Computed values

With PBEsol, we obtain for an isolated Ta adatom on Mo(100) a closest Mo separation at the diffusion saddle point (lowest-barrier hop) of 2.35 Å, a saddle-point height over the outermost atom of the clean surface, lowest-energy hopping path of 1.06 Å, a q_Bader(TS), lowest-barrier hop of 0.20 e and an adatom spin moment magnitude (Hirshfeld) at the lowest-barrier hopping saddle point of 0.00 Bohr magnetons.